With r2SCAN+rVV10, we obtain for the monoclinic RbKPbSnBr2Cl4(001) surface (space group No. 11) a specific surface energy of 0.1 J/m^2.
Calculations on the (0001) surface of Cs2Cu7Sb2 (space group P321) with r2SCAN+rVV10 yield a specific surface energy of 0.2 J/m^2.
With DFT (r2SCAN), we obtain for the hexagonal VRu2Os3(0001) surface (space group No. 189) a specific surface energy of 2.7 J/m^2.
Calculations on the cubic W3Ni2N(221) surface (space group No. 213) (non-spin-polarized) with DFT (r2SCAN) yield a specific surface energy of 3.1 J/m^2.
Calculations on the (210) surface of Co2BeAl (space group Fm-3m) (no spin) with DFT-PBEsol yield a specific surface energy of 3.0 J/m^2.
With DFT (r2SCAN), we obtain for the hexagonal Y6MoSb2(21-30) surface (space group No. 189) a specific surface energy of 1.0 J/m^2.
With DFT-PBEsol, we obtain for the orthorhombic Hf6ReZn5(001) surface (space group No. 65) a specific surface energy of 2.1 J/m^2.
Calculations on the orthorhombic CuAl(001) surface (space group No. 62) with DFT (r2SCAN) yield a specific surface energy of 1.4 J/m^2.
With r2SCAN+rVV10, we obtain for the rhombohedral CsZrTe2(10-17) surface (space group No. 166) a specific surface energy of 0.4 J/m^2.
Calculations on the (111) surface of TiTaFe4Al2 (space group P4/mmm) with DFT (r2SCAN) yield a specific surface energy of 2.4 J/m^2.
With DFT (r2SCAN), we obtain for the tetragonal ditin(II) oxide sulfate(001) surface (space group No. 114) a specific surface energy of 0.3 J/m^2.
With DFT (r2SCAN), we obtain for the orthorhombic Ti4GeSi7(012) surface (space group No. 24) a specific surface energy of 1.9 J/m^2.
With r2SCAN+rVV10, we obtain for the (100) surface of LiCuAl2Te4 (space group I-4) a specific surface energy of 0.6 J/m^2.
With DFT (r2SCAN), we obtain for the orthorhombic Ba16HgPt7O24(120) surface (space group No. 65) a specific surface energy of 0.7 J/m^2.
Calculations on the (22-3) surface of CaAg2SnO4 (space group C2/c) with r2SCAN+rVV10 yield a specific surface energy of 1.1 J/m^2.
Calculations on the orthorhombic LuHf2ZrN5(130) surface (space group No. 36) with DFT (r2SCAN) yield a specific surface energy of 1.7 J/m^2.
Calculations on the tetragonal Mg3In2Sn3As8(110) surface (space group No. 111) with r2SCAN+rVV10 yield a specific surface energy of 0.7 J/m^2.
With r2SCAN+rVV10, we obtain for the (0001) surface of NaTi5O4 (space group P-3m1) a specific surface energy of 1.2 J/m^2.
With DFT (r2SCAN), we obtain for the hexagonal YCu2Al3(20-21) surface (space group No. 191) a specific surface energy of 1.4 J/m^2.
With DFT (r2SCAN), we obtain for the monoclinic ZnZrSn5O13(201) surface (space group No. 12) a specific surface energy of 1.4 J/m^2.
With r2SCAN+rVV10, we obtain for the (11-23) surface of Tl7Pb15Bi5O (space group R3m) a specific surface energy of 0.5 J/m^2.
Calculations on the (001) surface of orthorhombic TlCd2O2(BO3) (space group No. 55) with DFT (r2SCAN) yield a specific surface energy of 0.7 J/m^2.
With DFT (r2SCAN), we obtain for the orthorhombic LiY2CuSe4(011) surface (space group No. 26) a specific surface energy of 0.4 J/m^2.
Calculations on the (100) surface of TlLa2AlTa2O10 (space group C2/c) with DFT (r2SCAN) yield a specific surface energy of 0.2 J/m^2.
Calculations on the orthorhombic Cr7Nb5O24(100) surface (space group No. 35) with DFT (r2SCAN) yield a specific surface energy of 0.9 J/m^2.
With r2SCAN+rVV10, we obtain for the tetragonal hafnium zirconate(102) surface (space group No. 115) a specific surface energy of 1.6 J/m^2.
Calculations on the cubic IrBe4Al(110) surface (space group No. 216) with DFT (r2SCAN) yield a specific surface energy of 2.7 J/m^2.
With DFT (LDA), we obtain for the cubic Ni4Al3Ge(321) surface (space group No. 229) (non-spin-polarized) a specific surface energy of 1.8 J/m^2.
With DFT (r2SCAN), we obtain for the tetragonal Ti3Cu4Sn4(001) surface (space group No. 121) (remark: may be polar) a specific surface energy of 1.4 J/m^2.
With r2SCAN+rVV10, we obtain for the (101) surface of Cs8Pb7HgBr24 (space group P-1) a specific surface energy of 0.2 J/m^2.
With DFT (r2SCAN), we obtain for the cubic Ba2TiTaO6(210) surface (space group No. 225) a specific surface energy of 1.3 J/m^2.
With DFT (LDA), we obtain for the orthorhombic Th2NiN(110) surface (space group No. 63) (non-spin-polarized) a specific surface energy of 1.4 J/m^2.